Computed values

Crystal & System & Functional & Remark & Thermodynamically stable charge state with E$_{F}$ at the valence band maximum of amorphous In$_{3}$GaZn$_{2}$O$_{8}$ [e] & Stable charge state with the Fermi level at the conduction band minimum of a-In$_{3}$GaZn$_{2}$O$_{8}$ [e] \\
\hline
an O vacancy with added N near the interface of amorphous Al2O3 on amorphous In3GaZn2O8 & 5.2 Å into the amorphous Al2O3 from interface 1 & TASK & one site in one model; shallow levels aren't counted & 1 & -1 \\
missing O atom near the interface of amorphous HfO$_{2}$ with amorphous In$_{3}$GaZn$_{2}$O$_{8}$ & 0.4 Å into the amorphous HfO2 from interface 1, at a site bonded to 2 Hf + 1 In + 1 Zn & hybrid DFT (HSE06) & one site in one model; shallow levels aren't counted; includes a wider rearrangement of the stack; a lower structure may be missing & 2 & 0.00 \\